compound & symmetry & case & theory & result & lab value \\
\hline
rock-salt cadmium monosulfide & - & scandium on the cadmium site (ScCd), 1/16 substitution & PBEsol & lattice constant a 5.399 Å; mean distance from the doped site to its 6 nearest neighbours 2.617 Å; change in volume per atom 0.138 % & - \\
intermetallic Ru2FeAl & R-3m, rhombohedral & gold on the ruthenium site (AuRu), 1/16 substitution & PBEsol & lattice constant a 4.187 Å; lattice constant c 10.26 Å; mean distance from the doped site to its 8 nearest neighbours 2.619 Å; change in volume per atom 1.062 % & - \\
Ti7TaC4 & R3m & Nb substituting for Ta, 1 in 4 & r2SCAN & lattice constant a 6.117 Å; lattice constant c 14.93 Å; mean distance from the doped site to its 3 nearest neighbours 2.155 Å; change in volume per atom 0.087 % & - \\
intermetallic TaCo2Cu & Fm-3m, cubic & niobium on the tantalum site (NbTa), 1/8 substitution & PBEsol & lattice constant a 5.772 Å; mean distance from the doped site to its 8 nearest neighbours 2.499 Å; change in volume per atom 0.005 % & - \\
α-divanadium pentoxide & - & manganese on the vanadium site (Mn_V), 1/8 substitution & r2SCAN & lattice constant a 3.564 Å; lattice constant b 11.37 Å; lattice constant c 4.408 Å; mean distance from the doped site to its 5 nearest neighbours 1.789 Å; change in volume per atom 0.141 % & - \\
GaS & R-3m & Rh substituting for Ga, 1 in 14 & r2SCAN+rVV10 & lattice constant a 3.609 Å; lattice constant c 22.97 Å; mean distance from the doped site to its 4 nearest neighbours 2.343 Å; change in volume per atom -0.071 % & - \\
titanium molybdenum silicide TiMoSi & P31m, trigonal & niobium on the titanium site (NbTi), 1/9 substitution & r2SCAN & lattice constant a 6.900 Å; lattice constant c 3.280 Å; mean distance from the doped site to its 13 nearest neighbours 2.887 Å; change in volume per atom 0.290 % & - \\
intermetallic RhPt5In2 & Pbam, orthorhombic & gold on the rhodium site (AuRh), 1/4 substitution & r2SCAN & lattice constant a 5.677 Å; lattice constant b 11.37 Å; lattice constant c 3.997 Å; mean distance from the doped site to its 12 nearest neighbours 2.857 Å; change in volume per atom 0.747 % & - \\
silver zinc phosphate & I-4, tetragonal & - & r2SCAN & lattice constant a 5.141 Å; lattice constant c 7.513 Å & - \\
magnesium iridium rhodium germanide Mg4IrRhGe2 & P-6m2, hexagonal & - & r2SCAN & lattice constant a 4.266 Å; lattice constant c 8.778 Å & - \\
Hf4SnC2Se & P-6m2, hexagonal & bromine on the selenium site (BrSe), 1/4 substitution & r2SCAN & lattice constant a 3.386 Å; lattice constant c 13.45 Å; mean distance from the doped site to its 6 nearest neighbours 2.819 Å; change in volume per atom 0.459 % & - \\
yttrium copper arsenide Y2CuAs2 & P6_3/mmc, hexagonal & lutetium on the yttrium site (LuY), 1/12 substitution & r2SCAN & lattice constant a 4.096 Å; lattice constant c 14.36 Å; mean distance from the doped site to its 9 nearest neighbours 2.989 Å; change in volume per atom -0.542 % & - \\
CsPH & P1, triclinic & barium on the cesium site (BaCs) (10-fold site), 1/12 substitution & r2SCAN & lattice constant a 5.443 Å; lattice constant b 6.457 Å; lattice constant c 6.580 Å; mean distance from the doped site to its 10 nearest neighbours 3.198 Å; change in volume per atom -2.386 % & - \\
intermetallic Sc2AgZn & Pmma, orthorhombic & - & r2SCAN & lattice constant a 4.769 Å; lattice constant b 3.380 Å; lattice constant c 9.560 Å; density 5.673 g/cm³; mean distance to the nearest neighbour 2.889 Å; mean distance from Zn to its 14 nearest neighbours 3.105 Å & - \\
yttrium scandium indium nitride Y3Sc3In2N8 & Pm, monoclinic & lead on the indium site (PbIn) (site 1 of 2), 1/4 substitution & r2SCAN & lattice constant a 6.652 Å; lattice constant b 3.337 Å; lattice constant c 10.04 Å; mean distance from the doped site to its 6 nearest neighbours 2.490 Å; change in volume per atom 1.656 % & - \\
intermetallic Pt5Cu3 & P1, triclinic & zinc on the platinum site (ZnPt) (site 4 of 5), 1/15 substitution & r2SCAN & lattice constant a 4.680 Å; lattice constant b 4.660 Å; lattice constant c 5.424 Å; mean distance from the doped site to its 12 nearest neighbours 2.686 Å; change in volume per atom -0.631 % & - \\
Sr2AlNbO6 & Fm-3m & Ni substituting for Nb, 1 in 4 & r2SCAN & lattice constant a 7.736 Å; mean distance from the doped site to its 6 nearest neighbours 1.901 Å; change in volume per atom -1.970 % & - \\
Sc3IrGa2Al3 & P-62m & - & r2SCAN & lattice constant a 6.655 Å; lattice constant c 4.121 Å; density 5.752 g/cm³; mean distance to the nearest neighbour 2.660 Å; shortest distance between two atoms 2.592 Å & - \\
indium chromium cobalt selenide InCr4CoSe8 & F-43m, cubic & - & PBEsol & lattice constant a 10.44 Å & - \\
tin platinum oxide SnPtO4 & P2/m, monoclinic & vanadium on the tin site, 1/4 substitution & r2SCAN & lattice constant a 4.594 Å; lattice constant b 3.164 Å; lattice constant c 4.627 Å; mean distance from the doped site to its 6 nearest neighbours 1.956 Å; change in volume per atom -2.437 % & - \\
barium gallium tin hydride BaGaSnH & P3m1, trigonal & bismuth on the tin site (BiSn), 1/9 substitution & r2SCAN & lattice constant a 4.597 Å; lattice constant c 5.347 Å; mean distance from the doped site to its 3 nearest neighbours 2.837 Å; change in volume per atom 0.907 % & - \\
intermetallic Ba2YAg3Bi4 & P-4m2, tetragonal & - & r2SCAN & lattice constant a 5.028 Å; lattice constant c 12.38 Å & - \\
uranium palladium antimonide UPdSb2 & P4/nmm, tetragonal & lead on the antimony site (PbSb) (4-fold site), 1/16 substitution & PBEsol & lattice constant a 4.323 Å; lattice constant c 9.384 Å; mean distance from the doped site to its 4 nearest neighbours 2.812 Å; change in volume per atom 0.378 % & - \\
laitakarite (Bi4Se3) & - & - & r2SCAN+D3(BJ) & lattice constant a 4.271 Å; lattice constant c 40.67 Å & a = 4.27, c = 40 Å (hexagonal axes, R-3m, single crystal, X-ray diffraction) \\